DFT results

Task: estimate the HSE06 on r2SCAN geometries result for an O atom (bonded to 2 In and 1 Ga; 3.89 Å from the defect) at interstitial H (charge -1; as H on metal; nearest metals Ga at 1.7 Å, In at 2.2 Å, In at 2.8 Å, Ga at 2.9 Å and Ga at 3.1 Å) in non-crystalline In-Ga oxide of metal composition In:Ga = 2:1 (remark: such values missed their lab check; a learned potential made the glass; the structure isn't a minimum in HSE06; usually not the lowest form at this charge).
Answer: ¹⁷O C_Q 5.96 MHz

Q: What does PBE0-D3(BJ)/SMD//B3LYP-D4 give for the aqueous cleavage of the Hf-O bond of Hf(OH)3-OSi(OH)3 (a cluster model of a silicate of Hf) by acid hydrolysis with H3O⁺ (3 further explicit waters, etchant at 1 mol/L, hydrolysis) (remark: this method missed its lab check; the change with temperature is unreliable; the metal has fewer neighbors than in many solids, so may react far more easily than its film; the metal may hold too few waters; ωB97M-V's barriers on metals are below measured ones; forms with a further bridge, which can be much lower, were left out)?
A: The log10(k_Eyring/s⁻¹) per bond at 80 °C with 1 mol/L etchant is 3.8 and the log10(k_Eyring/s⁻¹) per bond at 160 °C with 1 mol/L etchant is 5.2.